Computed values

Pb2HgSn2Te5 (P4mm) by PBEsol -> E_f -0.14 eV per atom
Co3IrSi8 (Cmmm) by PBE (remark: doubtful: it includes the strain energy of another functional's geometry) -> E_f -0.44 eV per atom